DFT results

P42/nmc tetragonal Hf$_{0.5}$Zr$_{0.5}$O$_2$:(V,N), V on 12.5% of cation sites, N on 6.25% of anion sites (fully relaxed, single Hf$_{14}$Zr$_{14}$V$_4$O$_{60}$N$_4$ SQS) was studied in LDA (remark: not checked against measurements; the tetragonal cell is distorted, and is tetragonal only on average), where its shortest edge of the pseudocubic cell equals 4.998 Å, its middle edge of the pseudocubic cell equals 5.007 Å and its longest edge of the pseudocubic cell equals 5.149 Å.

Within r2SCAN ΔSCF on r2SCAN+rVV10 geometries, a surface O atom (bonded to Al, and to Hf of the adsorbate; level with the adsorbate-free surface's top heavy atom) beside the adsorbed product of the step O-H* + HfCl4 → O-HfCl3* + HCl on AlN(10$\bar{1}$0) with 1 ML of OH on Al and 1 ML of H on N (1 ML = one per top-layer atom of that element) (surface coverage 1.08 nm⁻²) (remark: its lab check passed, but had no case like this; the surface is metastable, as it has a lower form; the product may have lower forms) is found to have a core-level O 1s binding energy (from the vacuum level of the adsorbate-free surface, calibrated to one measured line) of 535.48 eV.

Within HSE06, a Si dangling bond (backed by three C) near the interface of SiO2 on the polar faces of 4H-SiC (0.8 Å into the 4H-SiC from interface 1, the Si face, (0001), of 4H-SiC against SiO2, total charge 0, reaction: Si-H → bare Si + H in a nearby bond) (remark: one path at one site in one model; the bonds that change differ from those named; an end point may not be fully relaxed; a lower spin state wasn't relaxed; this method missed its lab check) is found to have an energy of the transition state relative to the neutral passivated site alone of 4.09 eV.

the decomposition of adsorbed SiIOC(CH$_3$)(CHC(CH$_3$)(O)) to adsorbed acetylacetonate and adsorbed SiI on the ruthenium/silicon-terminated (110) face of RuSi in the CsCl structure (acac: acetylacetonate) was studied in r2SCAN+rVV10//rev-vdW-DF2 (remark: not checked against measurements), where its reaction energy (each species adsorbed separately) equals 0.59 eV.